Computed values

Within r²SCAN, Ge2O6Si (space group C2) is found to have an electronic part of the relative permittivity (εel) of 2.73, a min. optical phonon freq. of 125 cm-1, a highest zone-centre phonon wavenumber with the longitudinal-optical (LO) correction of 1123 cm-1 and a wavenumber span over which the real part of the dielectric function ε1 is negative, within 770 to 1250 cm⁻¹ of 6 cm-1. Within r²SCAN, Al2F12GaNa3 (space group C2) is found to have an electronic part of the relative permittivity (εel) of 1.78, a min. optical phonon freq. of 57 cm-1, a highest zone-centre phonon wavenumber with the longitudinal-optical (LO) correction of 766 cm-1 and a dielectric factor 1/ε∞ − 1/ε0 in the Fröhlich coupling of 0.416. IrSbTe (space group P2_13) was studied in r²SCAN, where its electronic part of the relative permittivity (εel) equals 17.89, its lowest optical phonon frequency at Γ equals 95 cm-1, its highest zone-centre phonon wavenumber with the longitudinal-optical (LO) correction equals 219 cm-1 and its dielectric factor 1/ε∞ − 1/ε0 in the Fröhlich coupling equals 0.0132. GaN2Sc (space group Pmc2_1) was studied in r²SCAN, where its electronic part of the relative permittivity (εel) equals 5.94. AuRbTe (space group Pmma) was studied in r²SCAN, where its electronic part of the relative permittivity (εel) equals 4.79, its lowest optical phonon frequency at Γ equals 21 cm-1 and its highest zone-centre phonon wavenumber with the longitudinal-optical (LO) correction equals 198 cm-1. Within r²SCAN, GeNa2S4Zn (space group C2/c) is found to have an electronic part of the relative permittivity (εel) of 4.44, a lowest optical phonon frequency at Γ of 28 cm-1, a highest zone-centre phonon wavenumber with the longitudinal-optical (LO) correction of 445 cm-1 and an average frequency ω_avg of the polar lattice vibrations of 37 cm-1. Within r²SCAN, RbBe2F5 (space group R32) is found to have an electronic part of the relative permittivity (εel) of 1.78, a lowest optical phonon frequency at Γ of -41 cm-1 and a highest zone-centre phonon wavenumber with the longitudinal-optical (LO) correction of 1039 cm-1. LiICl2 (space group R-3m) was studied in r²SCAN, where its electronic part of the relative permittivity (εel) equals 3.73. RbSbTe2 (space group R-3m) was studied in r²SCAN, where its electronic part of the relative permittivity (εel) equals 11.50. Bi2S2Te (space group R3m) was studied in r²SCAN, where its electronic part of the relative permittivity (εel) equals 13.60, its lowest optical phonon frequency at Γ equals 34 cm-1, its highest zone-centre phonon wavenumber with the longitudinal-optical (LO) correction equals 241 cm-1 and its average frequency ω_avg of the polar lattice vibrations equals 73 cm-1. KAs4O6Cl (space group P6/mmm) was studied in r²SCAN, where its electronic part of the relative permittivity (εel) equals 3.53. 2H-tungsten(IV) selenide (space group P6_3/mmc) was studied in r²SCAN, where its electronic part of the relative permittivity (εel) equals 11.02, its min. optical phonon freq. equals 15 cm-1, its highest zone-centre phonon wavenumber with the longitudinal-optical (LO) correction equals 308 cm-1, its refractive index for light polarised along the slowest principal axis equals 3.73 and its mean Born effective charge Z* of tungsten equals -0.86 e. Within r²SCAN, NaBiS2 (sodium bismuth disulfide) (space group R-3m) is found to have an electronic part of the relative permittivity (εel) of 7.62, a min. optical phonon freq. of 78 cm-1, a highest zone-centre phonon wavenumber with the longitudinal-optical (LO) correction of 276 cm-1 and a ν(Na) for oscillation in unison with its own images of 144 cm-1. Within r²SCAN, orthorhombic beryllium silicon nitride is found to have an electronic part of the relative permittivity (εel) of 4.27, a min. optical phonon freq. of 304 cm-1, a highest zone-centre phonon wavenumber with the longitudinal-optical (LO) correction of 1105 cm-1 and a dielectric factor 1/ε∞ − 1/ε0 in the Fröhlich coupling of 0.116. RbTlAl2Te4 (space group I422) was studied in r²SCAN, where its electronic part of the relative permittivity (εel) equals 7.39. AgBiS2 (silver bismuth sulphide) (space group C2/c) was studied in r²SCAN, where its electronic part of the relative permittivity (εel) equals 11.68, its lowest optical phonon frequency at Γ equals 14 cm-1, its highest zone-centre phonon wavenumber with the longitudinal-optical (LO) correction equals 276 cm-1 and its average frequency ω_avg of the polar lattice vibrations equals 17 cm-1.